{"compound": "scandium copper phosphide (ScCu₂P₂)", "space_group": "P3̄m1", "system": "(0001) face", "method": "r2SCAN meta-GGA", "surface energy [J/m²]": 0.80}
{"compound": "lead gallium oxide (PbGa₂O₄)", "space_group": "Ama2", "system": "(010) face", "method": "r2SCAN+rVV10", "surface energy [J/m²]": 1.09}
{"compound": "(110)-oriented Al₂Cu₂Te₃S surface", "space_group": "C2", "method": "r2SCAN+rVV10", "surface energy [J/m²]": 0.53}
{"compound": "(110)-oriented Be₂GeSiN₄ surface", "space_group": "Pc", "method": "r2SCAN+rVV10", "remark": "may be polar", "surface energy [J/m²]": 2.55}
{"compound": "(112)-oriented intermetallic Tb₂Ni₂Zn surface", "space_group": "Immm", "system": "no spin", "method": "r2SCAN meta-GGA", "surface energy [J/m²]": 1.28}
{"compound": "(112)-oriented Ag₂AsSe₃ surface", "space_group": "Imm2", "method": "r2SCAN meta-GGA", "surface energy [J/m²]": 0.21}
{"compound": "calcium zirconium oxide (Ca₂ZrO₄)", "space_group": "Pbam", "system": "(111) face", "method": "r2SCAN meta-GGA", "surface energy [J/m²]": 1.17}
{"compound": "sodium magnesium chloride (Na₆MgCl₈)", "space_group": "Fm3̄m", "system": "(210) face", "method": "r2SCAN meta-GGA", "surface energy [J/m²]": 0.29}
{"compound": "yttrium magnesium sulfide (Y₄MgS₇)", "space_group": "Cm", "system": "(010) face", "method": "r2SCAN+rVV10", "surface energy [J/m²]": 1.21}
{"compound": "Ca9Bi3N2", "space_group": "P-3m1", "system": "(11-20) surface", "method": "r2SCAN meta-GGA", "surface energy [J/m²]": 0.71}
{"compound": "silver manganese chloride (AgMn₃Cl₈)", "space_group": "C2/m", "system": "(111̄) face", "method": "r2SCAN+rVV10", "surface energy [J/m²]": 0.22}
{"compound": "strontium silicide (Sr₂Si₃)", "space_group": "Cmcm", "system": "(131) face", "method": "r2SCAN meta-GGA", "surface energy [J/m²]": 0.53}
{"compound": "manganese iridium oxide (MnIrO₄)", "space_group": "I4₁md", "system": "(110) face", "method": "r2SCAN meta-GGA", "surface energy [J/m²]": 1.83}
{"compound": "GdPt2Si2", "space_group": "P4/nmm", "system": "(112) surface", "method": "r2SCAN+rVV10", "surface energy [J/m²]": 1.58}
{"compound": "(210)-oriented C15b Cu₅Zr surface", "method": "r2SCAN meta-GGA", "surface energy [J/m²]": 1.94}
{"compound": "lithium nickel phosphide (Li₃Ni₇P₄)", "space_group": "C2/m", "system": "(101̄) face, no spin", "method": "r2SCAN meta-GGA", "surface energy [J/m²]": 1.32}